DFT results

Compound, System, Theory, Remark, Result
amorphous phase of InGaZnO4 (3 K/ps quench), "O atom (bonded to 2 In and 1 Ga at 1.87 to 2.19 Å), defect-free, melt-quenched sample 5", DFT (r2SCAN), such values missed their lab check; a learned potential made the glass, ¹⁷O NMR quadrupolar coupling parameter C_Q 5.68 MHz; η (EFG) 0.35
amorphous phase of In-Ga-Zn-O with 5:1:6 cation stoichiometry, "O atom (bonded to 2 In, 1 Ga and 1 Zn; 2.96 Å from the defect) at interstitial H (charge +1; as a hydroxyl; nearest metals Zn at 2.6 Å, Ga at 2.7 Å, Zn at 2.8 Å, Zn at 2.8 Å and In at 2.9 Å)", HSE06 on r²SCAN geometries, such values missed their lab check; a learned potential made the glass, ¹⁷O NMR quadrupolar coupling parameter C_Q -1.09 MHz